Simulation summary

HSE06 gives an As atom (bonded to 2 Al at 2.48 Å and 2 In at 2.62 Å; 8.1 Å into the In0.5Al0.5As from the interface) in a stack of coherently strained In0.5Al0.5As on In0.5Ga0.5As(001) (remark: one small model of the interface; the alloy is an ordered stand-in) an intrinsic-atomic-orbital (IAO) charge of As (ground state) of -0.30 e.